Q: What does HSE06 on r²SCAN geometries give for an H atom (neighbours Ga at 1.64 Å (which has 4 O), Zn at 1.84 Å (4 O); nearest O at 2.45 and 2.48 Å) at interstitial H (charge -1; as H on metal; nearest metals Ga at 1.6 Å, Zn at 1.8 Å, Zn at 2.5 Å, Ga at 2.6 Å and Zn at 2.7 Å) in amorphous InGaZnO4 (cooled at 3 K/ps) (remark: such values missed their lab check, which had only other elements; a learned potential made the glass; usually not the lowest form at this charge)?
A: The C_Q(²H) is 0.055 MHz and the ηQ is 0.53.